Computed values

crystal; space group; system; theory; remark; ΔE_f [eV]
CuSe (copper(II) selenide); No. 129; neutral Se vacancy (VSe), Se-rich case, periodic cell with 32 atoms; PBE+D3(BJ); -; 1.67
MgCdZn3Se5; No. 44; neutral Se vacancy (VSe) (site 5 of 5), 30-site supercell, all Δμ = 0 relative to the elemental phases; PBEsol; -; 3.31
W2Mo; No. 164; neutral W-on-Mo antisite defect (WMo), Mo-rich case, periodic cell with 27 atoms; PBEsol; -; 0.01
In2Al3Sb5; No. 8; neutral Sb vacancy (VSb) (site 3 of 5), 30-site supercell, all Δμ = 0 relative to the elemental phases; PET-OMat-S+D3(BJ) (machine-learned potential); -; 2.86
Mg2Hg; No. 62; neutral native Hg interstitial (Hg_i), Mg-rich case, periodic cell with 24 atoms; PBE; doubtful: it includes the strain energy of another functional's geometry; 2.55
CuAu-type NiPt; -; neutral Pt vacancy (VPt), Pt-rich case, periodic cell with 32 atoms; MACE-MPA-0 (machine-learned potential); -; 1.66
Sc3AlN4; No. 139; neutral Sc-on-Al antisite defect (ScAl), 32-site supercell, all Δμ = 0 relative to the elemental phases; MACE-MPA-0 (machine-learned potential); -; -2.07
C14 ZrOs2; -; neutral Os vacancy (VOs) (6-fold site), Os-rich case, periodic cell with 36 atoms; SevenNet-0 (machine-learned potential); -; 2.02
Ti5Te4; No. 87; neutral Te vacancy (VTe), Te-rich case, periodic cell with 27 atoms; LDA; doubtful: it includes the strain energy of another functional's geometry; 4.20
YScGaN3; No. 156; neutral Y-on-Ga antisite defect (YGa), 24-site supercell, all Δμ = 0 relative to the elemental phases; WC; doubtful: it includes the strain energy of another functional's geometry; -2.42
Bi4SeTe5; -; neutral Te vacancy (site 1 of 3) in a sheet, 20-atom cell, from the pure elements; PET-OMat-S (machine-learned potential); -; 1.54
ScGe2NbO8; No. 82; neutral Ge vacancy (VGe) (site 1 of 2), 24-site supercell, all Δμ = 0 relative to the elemental phases; PBE; doubtful: it includes the strain energy of another functional's geometry; 9.79
Li2AgSn; No. 216; neutral Ag vacancy (VAg), 32-site supercell, all Δμ = 0 relative to the elemental phases; SCAN; doubtful: it includes the strain energy of another functional's geometry; 1.49
SiGe; P63/mmc; neutral Ge-on-Si antisite, 32-atom cell, Ge-rich; PBEsol; -; 0.07
wurtzite indium phosphide; -; neutral In vacancy (VIn), In-rich case, periodic cell with 36 atoms; BLYP; doubtful: it includes the strain energy of another functional's geometry; 3.38
TiPBr; No. 156; neutral Ti vacancy (VTi), 27-site supercell, all Δμ = 0 relative to the elemental phases; PBE+D3(BJ); -; 3.72